| Crystal | Space group | Case | Functional | Result |
|---|---|---|---|---|
| hcp metallic silver | P63/mmc, no. 194 | -1.5% biaxial strain in the (11-20) plane | LDA | electronic DOS in a window of about ±0.2 eV centered on the Fermi energy 0.289 states/eV per atom; average Fermi velocity 12.93 10⁵ m/s |
| SbSe3 | P4/mmm, no. 123 | on the lattice of AgSe3 | PBE+D3(BJ) | electronic DOS in a window of about ±0.2 eV centered on the Fermi energy 0.494 states/eV per atom; average Fermi velocity 11.88 10⁵ m/s |
| InB2Sb2As | P3m1, no. 156 | at 6 GPa | PBEsol | electronic DOS in a window of about ±0.2 eV centered on the Fermi energy 0.141 states/eV per atom |
| W5Co2MnNi2 | P4/mmm, no. 123 | - | PBEsol | electronic DOS in a window of about ±0.2 eV centered on the Fermi energy 1.168 states/eV per atom |